Computed values

triclinic As₃Ba₂Bi₂Sb (P1) | PET-OMat-S (machine-learned potential) | bulk modulus 25 GPa
YbIn2Sb2 (P-3m1) | rVV10 (remark: doubtful: it relaxed to a cell whose proportions differ from the given one's by over 8%) | volume 32.8 Å³/atom